Computed values

Compound; Symmetry; System; Theory; Total magnetic moment difference (cell with one vacancy minus perfect cell) [μB]
trigonal Mg₂Ni₂Ta₂O₉; P-3c1, No. 165; neutral vacant oxygen site; r²SCAN+U; 0.00
Ba2HfTaO6; P4/mmm; neutral O vacancy; DFT-r2SCAN; 1.39
rhombohedral Zn₂SiO₄; R-3, No. 148; neutral vacant oxygen site; DFT-HSE06; 0.00
Sr3MgHfN4; Pnna; neutral N vacancy; r²SCAN+rVV10; 1
La2CuAlO6; Pmna; neutral O vacancy; DFT-r2SCAN; 0.00
orthorhombic Pt₁₇Ge₉; Amm2, No. 38; neutral vacant platinum site; DFT-r2SCAN; 0.00
monoclinic HfTa₂Nb₂W₁₂Os₂; C2/m, No. 12; neutral vacant hafnium site; DFT-r2SCAN; 0.00
tetragonal Ta₃₃Ni₇Si₈; I422, No. 97; neutral vacant tantalum site; DFT-r2SCAN; 0.00
Zn3(AsO4)2; P21/c; neutral O vacancy; DFT-r2SCAN; 0.00
cubic Mg₄Ir₇Si₆; Im-3m, No. 229; neutral vacant magnesium site; DFT-r2SCAN; 0.00
tetragonal ZnIn₂SiAs₄; I-4, No. 82; neutral vacant zinc site; DFT-r2SCAN; 0.00
Cd3I5; P-3m1; neutral Cd vacancy; r²SCAN+rVV10; 0.00
Al4SbAs3; P63mc; neutral Al vacancy; r²SCAN+rVV10; 0.00
triclinic MgMo₆Se₈; P-1, No. 2; neutral vacant selenium site; DFT-r2SCAN; 0.00
rhombohedral Ni₉Al₆Si₁₀; R3m, No. 160; neutral vacant nickel site; DFT-r2SCAN; 0.00
wurtz-stannite Cu₂ZnSiS₄; -; neutral vacant copper site; DFT-r2SCAN; 0.00